Computed values

Calculations on the (100) surface of monoclinic SnGe2 [C2/m, no. 12] (6.3 Å thick hydrogen-passivated film) with PBEsol+D3(BJ) yield an E_vac − E_CBM of 3.65 eV.